Relaxed structures from a DFT study of the reaction N2H4(g) → NH2* + NH2* (dissociative adsorption; NH2 goes to the N atom and NH2 to the In atom) at two top atoms that face each other across a trough (bare In and bare N) on clean InN(10-10)

They can include metastable forms and reference structures, such as a clean host or a free molecule. Learned potentials proposed many of the starting structures, and made any amorphous part.

A slab (H20In48N50), relaxed in r2SCAN+rVV10 with the first 48 atoms held:
118
Lattice="14.1508 0 0 0 11.4112 0 0 0 25" pbc="T T F"
H 0 5.147 6
H 3.538 5.147 6
H 7.075 5.147 6
H 10.613 5.147 6
H 0 10.852 6
H 3.538 10.852 6
H 7.075 10.852 6
H 10.613 10.852 6
H 0 2.487 6.701
H 3.538 2.487 6.701
H 7.075 2.487 6.701
H 10.613 2.487 6.701
H 0 8.193 6.701
H 3.538 8.193 6.701
H 7.075 8.193 6.701
H 10.613 8.193 6.701
In 0 0 7.658
In 3.538 0 7.658
In 7.075 0 7.658
In 10.613 0 7.658
N 0 2.165 7.658
N 3.538 2.165 7.658
N 7.075 2.165 7.658
N 10.613 2.165 7.658
In 0 5.706 7.658
In 3.538 5.706 7.658
In 7.075 5.706 7.658
In 10.613 5.706 7.658
N 0 7.87 7.658
N 3.538 7.87 7.658
N 7.075 7.87 7.658
N 10.613 7.87 7.658
In 1.769 2.853 8.68
In 5.307 2.853 8.68
In 8.844 2.853 8.68
In 12.382 2.853 8.68
N 1.769 5.018 8.68
N 5.307 5.018 8.68
N 8.844 5.018 8.68
N 12.382 5.018 8.68
In 1.769 8.558 8.68
In 5.307 8.558 8.68
In 8.844 8.558 8.68
In 12.382 8.558 8.68
N 1.769 10.723 8.68
N 5.307 10.723 8.68
N 8.844 10.723 8.68
N 12.382 10.723 8.68
N 1.762 2.132 10.691
N 5.313 2.132 10.691
N 8.83 2.135 10.715
N 12.396 2.135 10.715
In 8.841 5.649 10.742
In 12.385 5.649 10.742
In 1.759 5.653 10.734
In 5.317 5.653 10.734
N 1.756 7.831 10.698
N 5.319 7.831 10.698
N 8.842 7.835 10.706
N 12.384 7.835 10.706
In 1.756 11.372 10.721
In 5.319 11.372 10.721
In 8.84 11.367 10.743
In 12.386 11.367 10.744
In 0.022 2.844 11.735
In 7.054 2.844 11.735
In 10.613 2.839 11.7
In 3.538 2.883 11.664
In 0 8.548 11.703
In 3.538 8.503 11.68
In 7.075 8.548 11.703
In 10.613 8.554 11.693
N 3.538 10.654 11.692
N 0.001 4.999 11.779
N 3.538 5.036 11.758
N 7.075 4.999 11.779
N 10.613 4.995 11.767
N 0.009 10.706 11.79
N 7.066 10.706 11.789
N 10.613 10.709 11.777
N 3.538 2.113 13.642
In 3.538 11.383 13.714
N 0.035 2.127 13.827
N 7.041 2.127 13.827
N 10.613 2.12 13.794
N 0.024 7.822 13.796
N 3.538 7.83 13.786
N 7.051 7.822 13.796
N 10.613 7.822 13.777
In 0.043 5.645 13.903
In 3.538 5.649 13.892
In 7.033 5.645 13.903
In 10.613 5.663 13.88
In 0.007 11.388 13.899
In 7.069 11.388 13.899
In 10.613 11.374 13.898
In 8.83 3.009 14.545
In 12.396 3.009 14.544
In 1.781 8.734 14.55
In 5.295 8.734 14.549
In 8.838 8.695 14.538
In 12.388 8.695 14.538
In 1.85 2.929 14.678
In 5.226 2.929 14.677
N 8.836 5.032 14.819
N 12.39 5.032 14.819
N 8.835 10.716 14.837
N 12.391 10.716 14.837
N 1.789 4.986 14.856
N 5.286 4.986 14.856
N 1.824 10.771 14.857
N 5.252 10.772 14.857
H 2.463 0.638 16.128
H 4.617 0.637 16.126
N 2.805 1.578 16.459
N 4.277 1.578 16.457
H 2.485 1.71 17.413
H 4.599 1.711 17.411

A slab (H20In48N50), relaxed in r2SCAN+rVV10 with the first 48 atoms held:
118
Lattice="14.1508 0 0 0 11.4112 0 0 0 25" pbc="T T F"
H 0 5.147 6
H 3.538 5.147 6
H 7.075 5.147 6
H 10.613 5.147 6
H 0 10.852 6
H 3.538 10.852 6
H 7.075 10.852 6
H 10.613 10.852 6
H 0 2.487 6.701
H 3.538 2.487 6.701
H 7.075 2.487 6.701
H 10.613 2.487 6.701
H 0 8.193 6.701
H 3.538 8.193 6.701
H 7.075 8.193 6.701
H 10.613 8.193 6.701
In 0 0 7.658
In 3.538 0 7.658
In 7.075 0 7.658
In 10.613 0 7.658
N 0 2.165 7.658
N 3.538 2.165 7.658
N 7.075 2.165 7.658
N 10.613 2.165 7.658
In 0 5.706 7.658
In 3.538 5.706 7.658
In 7.075 5.706 7.658
In 10.613 5.706 7.658
N 0 7.87 7.658
N 3.538 7.87 7.658
N 7.075 7.87 7.658
N 10.613 7.87 7.658
In 1.769 2.853 8.68
In 5.307 2.853 8.68
In 8.844 2.853 8.68
In 12.382 2.853 8.68
N 1.769 5.018 8.68
N 5.307 5.018 8.68
N 8.844 5.018 8.68
N 12.382 5.018 8.68
In 1.769 8.558 8.68
In 5.307 8.558 8.68
In 8.844 8.558 8.68
In 12.382 8.558 8.68
N 1.769 10.723 8.68
N 5.307 10.723 8.68
N 8.844 10.723 8.68
N 12.382 10.723 8.68
N 1.761 2.131 10.686
N 5.312 2.128 10.688
N 8.832 2.136 10.717
N 12.407 2.139 10.723
In 8.839 5.645 10.742
In 12.379 5.643 10.738
In 1.762 5.655 10.73
In 5.321 5.655 10.73
N 1.76 7.837 10.702
N 5.319 7.836 10.698
N 8.842 7.832 10.704
N 12.377 7.832 10.702
In 1.772 11.377 10.724
In 5.308 11.37 10.733
In 8.837 11.368 10.744
In 12.382 11.374 10.738
In 7.048 2.837 11.74
In 10.616 2.837 11.703
In 3.534 2.876 11.67
N 3.542 5.028 11.731
In 3.544 8.527 11.674
In 7.078 8.55 11.702
In 14.142 8.546 11.684
In 10.608 8.552 11.692
In 0.041 2.841 11.758
N 7.075 4.993 11.774
N 10.611 4.992 11.766
N 14.149 4.993 11.757
N 0.015 10.704 11.783
N 3.528 10.675 11.756
N 7.065 10.706 11.791
N 10.616 10.708 11.778
N 3.52 2.144 13.642
In 3.579 0.03 13.793
In 14.1 0.003 13.847
N 7.039 2.123 13.831
N 10.615 2.116 13.797
N 3.57 7.805 13.763
N 7.058 7.81 13.785
N 10.608 7.815 13.775
N 14.127 7.802 13.768
N 0.073 2.142 13.862
In 0.022 5.611 13.873
In 3.555 5.612 13.857
In 7.032 5.634 13.898
In 10.61 5.654 13.879
In 7.067 11.386 13.908
In 10.6 11.373 13.9
In 8.827 3.003 14.549
In 1.775 8.526 14.526
In 5.31 8.728 14.544
In 8.833 8.685 14.54
In 12.368 8.7 14.539
In 12.404 2.99 14.556
In 5.218 2.913 14.704
N 1.776 10.623 14.747
In 1.884 2.94 14.843
N 1.784 5.035 14.817
N 5.292 4.98 14.846
N 8.835 5.027 14.819
N 12.383 5.015 14.815
N 8.834 10.705 14.841
N 12.386 10.721 14.846
N 5.267 10.753 14.876
H 1.862 10.996 15.696
N 2.763 1.777 16.467
H 4.625 0.977 16.631
N 4.221 1.915 16.574
H 2.394 1.902 17.405
H 4.477 2.434 17.409

A slab (H20In48N50), relaxed in r2SCAN+rVV10 with the first 48 atoms held:
118
Lattice="14.1508 0 0 0 11.4112 0 0 0 25" pbc="T T F"
H 0 5.147 6
H 3.538 5.147 6
H 7.075 5.147 6
H 10.613 5.147 6
H 0 10.852 6
H 3.538 10.852 6
H 7.075 10.852 6
H 10.613 10.852 6
H 0 2.487 6.701
H 3.538 2.487 6.701
H 7.075 2.487 6.701
H 10.613 2.487 6.701
H 0 8.193 6.701
H 3.538 8.193 6.701
H 7.075 8.193 6.701
H 10.613 8.193 6.701
In 0 0 7.658
In 3.538 0 7.658
In 7.075 0 7.658
In 10.613 0 7.658
N 0 2.165 7.658
N 3.538 2.165 7.658
N 7.075 2.165 7.658
N 10.613 2.165 7.658
In 0 5.706 7.658
In 3.538 5.706 7.658
In 7.075 5.706 7.658
In 10.613 5.706 7.658
N 0 7.87 7.658
N 3.538 7.87 7.658
N 7.075 7.87 7.658
N 10.613 7.87 7.658
In 1.769 2.853 8.68
In 5.307 2.853 8.68
In 8.844 2.853 8.68
In 12.382 2.853 8.68
N 1.769 5.018 8.68
N 5.307 5.018 8.68
N 8.844 5.018 8.68
N 12.382 5.018 8.68
In 1.769 8.558 8.68
In 5.307 8.558 8.68
In 8.844 8.558 8.68
In 12.382 8.558 8.68
N 1.769 10.723 8.68
N 5.307 10.723 8.68
N 8.844 10.723 8.68
N 12.382 10.723 8.68
N 1.783 2.135 10.708
N 5.305 2.13 10.699
N 8.837 2.136 10.704
N 12.383 2.128 10.702
In 1.771 5.65 10.739
In 5.304 5.654 10.735
In 8.846 5.653 10.737
In 12.382 5.656 10.738
N 1.767 7.833 10.703
N 5.304 7.833 10.7
N 8.848 7.833 10.701
N 12.38 7.838 10.706
In 1.769 11.368 10.736
In 5.302 11.367 10.727
In 8.847 11.37 10.731
In 12.379 11.36 10.741
In 0.005 2.842 11.694
In 3.556 2.849 11.727
In 10.612 2.845 11.691
In 7.06 2.861 11.706
In 3.537 8.539 11.697
In 7.076 8.53 11.692
In 0 8.553 11.695
In 10.611 8.553 11.699
N 7.073 10.684 11.741
N 0 4.996 11.766
N 3.54 5.004 11.771
N 7.075 5.014 11.766
N 10.614 5 11.77
N 0.001 10.707 11.772
N 3.542 10.695 11.763
N 10.606 10.707 11.778
N -0.001 2.116 13.781
N 3.556 2.123 13.795
N 7.067 2.124 13.751
N 10.621 2.116 13.776
N 0 7.823 13.779
N 3.547 7.816 13.786
N 7.074 7.823 13.787
N 10.599 7.83 13.788
In 7.081 11.387 13.808
In 3.57 5.644 13.895
In 0.006 5.666 13.88
In 7.051 5.65 13.892
In 10.603 5.67 13.887
In -0.001 11.373 13.891
In 3.525 11.383 13.853
In 10.605 11.376 13.897
In 1.778 3.001 14.532
In 8.836 2.993 14.514
In 12.384 3.011 14.539
In 1.773 8.7 14.543
In 5.308 8.707 14.548
In 12.38 8.702 14.544
In 8.835 8.725 14.553
In 5.324 2.93 14.75
N 1.776 5.021 14.818
N 8.836 5.012 14.822
N 12.381 5.032 14.821
N 1.776 10.722 14.829
N 5.315 10.741 14.829
N 12.377 10.722 14.83
N 5.313 4.995 14.859
N 8.814 10.753 14.853
H 5.378 0.585 16.074
N 5.559 1.521 16.546
H 7.407 0.732 16.665
H 7.322 2.308 17.124
N 6.855 1.407 17.197
H 4.877 1.621 17.292
